{"formula": "Ni–ring bond cleavage in Ni(cyclo[CCHCHCHCH])(NO)* on Ni(111) to give adsorbed Ni(NO) and adsorbed cyclo[CCHCHCHCH]", "xc": "r2SCAN+rVV10//rev-vdW-DF2", "remark": "this method puts whole depositions too far uphill; a ligand is bound by another atom than usual", "ΔE_rxn (species adsorbed separately) [eV]": 1.11}
{"formula": "CH3C(CH)O* dissociation to CH3CCH* + O* at the (110) surface of molybdenum", "xc": "rev-vdW-DF2", "remark": "not checked against measurements", "ΔE_rxn (species adsorbed separately) [eV]": -2.28}
{"formula": "the reaction Mo((CH3)3CNH)(NH)* → Mo((CH3)3CNH2)N* on Mo/N-terminated β-Mo2N(001)", "xc": "r2SCAN+rVV10//rev-vdW-DF2", "remark": "this method puts whole depositions too far uphill", "ΔE_rxn (species adsorbed separately) [eV]": 0.83}
{"formula": "amorphous Al2O3 with 7.2 OH per nm²", "case": "reaction O-H* + B2H6 → O-B2H5* + H2, 1.11 nm² cell", "xc": "rev-vdW-DF2//r2SCAN+rVV10", "remark": "not checked against measurements; one patch of a glass that a learned potential made; other bonds change too; the slab has a lower form", "ΔE_rxn (separated reactants → adsorbed products) [eV]": -0.70, "reaction energy to the fully separated products, referenced to the separated reactants [eV]": -0.61, "energy required to desorb the gaseous product [eV]": 0.09}
{"formula": "reaction cyclo[C(CH2CH3)CH2CH2CHCH]* → EtCpH* + H* on Ni/Si-terminated NiSi(111)", "case": "EtCpH: 1-ethylcyclopentadiene", "xc": "rev-vdW-DF2", "remark": "not checked against measurements", "ΔE_rxn (species adsorbed separately) [eV]": 0.23}
{"formula": "CH2CHCH2O* dissociation to CH2CHCHO* + H* at the (0001) surface of ruthenium", "xc": "RPBE//rev-vdW-DF2", "remark": "not checked against measurements", "ΔE_rxn (species adsorbed separately) [eV]": -0.37}
{"formula": "bare Cu(111)", "case": "reaction CF3C2H4SH → C3H4F3S* + H* (by S-H scission), 0.88 nm² cell", "xc": "r2SCAN+rVV10", "remark": "not checked against measurements", "ΔE, separated reactants → adsorbed products, annealed surface [eV]": -1.78}
{"formula": "CoCl* + H* → Co* + HCl* on Co(0001)", "xc": "r2SCAN+rVV10//rev-vdW-DF2", "remark": "this method puts whole depositions too far uphill", "ΔE_rxn (species adsorbed separately) [eV]": 1.93}
{"formula": "the reaction C2H4* → CH2CH* + H* on Ir(211)", "xc": "r2SCAN+rVV10//rev-vdW-DF2", "remark": "not checked against measurements", "ΔE_rxn (species adsorbed separately) [eV]": -0.50}
{"formula": "hydroxylated monoclinic ZrO2(-111), with 4.5 bridging OH per nm²", "case": "reaction O-[C3H9Si]* + MoCl5 → O-MoCl4* + [C3H9Si]Cl at a full inhibitor layer of (dimethylamino)trimethylsilane (bound by SiMe3(NMe2) + H* → SiC3H9* + C2H7N; 3.0 per nm²), 1.33 nm² cell", "xc": "optB88-vdW//r2SCAN+rVV10", "remark": "not checked against measurements; a surface atom is drawn up, over an unknown barrier; other bonds change too", "ΔE_rxn (separated reactants → adsorbed products) [eV]": -1.49, "reaction energy to the fully separated products, referenced to the separated reactants [eV]": -1.08}
{"formula": "clean Si(001)-2×1, with its top layer of Ge", "case": "reaction Si (adatom) + Ge (top layer) → Si (top layer) + Ge (adatom) (an adatom's exchange into the top layer), 2.36 nm² cell", "xc": "rev-vdW-DF2//r2SCAN+rVV10", "remark": "not checked against measurements", "reaction energy [eV]": -0.09, "ΔE_r to the product at the lowest-energy site found [eV]": -0.30}
{"formula": "α-cristobalite SiO2(101) with 4.9 single silanols per nm²", "case": "reaction O-SiH(NMe2)2* + O3 → O-SiH(NMe2)(NMeCH2-OOOH)* (oxidant's insertion; following O-H* + SiH(NMe2)3 → O-SiH(NMe2)2* + HNMe2; the grafted Si is bonded to one O of the surface), 1.63 nm² cell", "xc": "r2SCAN+rVV10", "remark": "not checked against measurements", "ΔE_rxn from the separated reactants to the product [eV]": -2.32, "reaction energy relative to the separated reactants, product at the best site found [eV]": -2.58}
{"formula": "the reaction RuO(OH)* + H* → RuO* + H2O* on Ru/Si-terminated CsCl-type RuSi(110)", "xc": "RPBE//rev-vdW-DF2", "remark": "this method puts whole depositions too far uphill", "ΔE_rxn (species adsorbed separately) [eV]": 0.13}
{"formula": "*C2H6 → *C2H5 + *H on the Co/Si-terminated CoSi(100) facet", "xc": "RPBE//rev-vdW-DF2", "remark": "not checked against measurements", "ΔE_rxn (species adsorbed separately) [eV]": 0.40}
{"formula": "the reaction MoOCl2* → MoOCl* + Cl* on Mo/Si-terminated tetragonal MoSi2(110)", "xc": "RPBE//rev-vdW-DF2", "remark": "this method puts whole depositions too far uphill", "ΔE_rxn (species adsorbed separately) [eV]": -0.26}
{"formula": "amorphous InGaZnO4 with 6.9 OH/nm²", "case": "reaction O-H* + O-SiH2(NEt2)* → (O)2SiH2* + HNEt2 (later ligand exchange; following O-H* + SiH2(NEt2)2 → O-SiH2(NEt2)* + HNEt2; the grafted Si is bonded to one O of the surface), 1.16 nm² surface cell", "xc": "ωB97M-V//r2SCAN+rVV10", "remark": "not checked against measurements; one patch of a glass that a learned potential made", "reaction energy to separated products at the most favourable site found [eV]": 0.20}
{"formula": "bare W(110)", "case": "reaction HfCl4 → HfCl3* + Cl* at a full inhibitor layer of 1,3-diisopropylimidazol-2-ylidene (bound by IiPr → C9H15N2* + ½ H2; 1.3 per nm²), less one molecule per cell,, 1.48 nm² cell", "xc": "rev-vdW-DF2//r2SCAN+rVV10", "remark": "not checked against measurements", "ΔE_rxn (separated reactants → adsorbed products) [eV]": -2.50}
{"formula": "reaction CoCp(CO)2* + H* → Co(CO)2* + CpH* on Co/Si-terminated CoSi2(110)", "xc": "rev-vdW-DF2", "remark": "this method puts whole depositions too far uphill", "ΔE_rxn (species adsorbed separately) [eV]": -0.83}
{"formula": "surface reaction AlH(CH3)2Cl* + Cu* → AlH(CH3)Cl* + Cu(CH3)* on the Al-terminated (001) surface of θ-CuAl2", "xc": "r2SCAN+rVV10//rev-vdW-DF2", "remark": "this method puts whole depositions too far uphill; an adsorbate has partly split; the surface itself rearranges", "ΔE_rxn (species adsorbed separately) [eV]": 0.07}
{"formula": "SiH3Cl_ads → SiH2Cl_ads + H_ads on silicon-terminated Mo5Si3(110)", "xc": "rev-vdW-DF2", "remark": "not checked against measurements", "ΔE_rxn (species adsorbed separately) [eV]": -0.74}
{"formula": "the reaction Rh(cod)(Cp)* → Rh(Cp)* + cod* on Rh(111)", "case": "cod: 1,5-cyclooctadiene", "xc": "r2SCAN+rVV10//rev-vdW-DF2", "remark": "this method puts whole depositions too far uphill; the slab's lower magnetic state isn't used", "ΔE_rxn (species adsorbed separately) [eV]": -1.43}
{"formula": "BPSG oxide with atomic ratios B/Si = 3/14 and P/Si = 2/14 (simulation cell Si28B6P4O75)", "case": "reaction P=O + NH3 → P(NH2)-OH of one molecule with one P=O bond, at one 1.45 Å bond picked for a low transition state, with the attacked P bonded to O at 1.45, O at 1.56, O at 1.57 and O at 1.58 Å, and the double bond's O to P at 1.45 Å, the 2nd of 2 such", "xc": "r2SCAN on r2SCAN+rVV10 geometries", "remark": "the same calculation in r2SCAN+rVV10 missed its lab check on reaction energies; the glass is a bond-switching model", "net reaction energy E_rxn (reference: molecule in vacuum and empty glass matrix, negative values favorable) [eV]": 0.56}
{"formula": "surface decomposition of SiClCH₃* to SiCH₃* + Cl* on the Si termination of NbSi₂(101̄2)", "xc": "optB88-vdW//rev-vdW-DF2", "remark": "not checked against measurements", "ΔE_rxn (species adsorbed separately) [eV]": -0.76}
{"formula": "amorphous TiO2 with 4.1 OH/nm²", "case": "reaction [C5H5N]H* + HfCl4 → [C5H5N]HfCl3* + HCl at a full inhibitor layer of pyridine (bound by pyridine + H* → C5H6N*; 1.4 per nm²), 1.46 nm² supercell", "xc": "optB88-vdW//r2SCAN+rVV10", "remark": "not checked against measurements; one patch of a glass that a learned potential made; the reference layer relaxed to a lower form", "reaction energy to the fully separated products, referenced to the separated reactants [eV]": -1.01}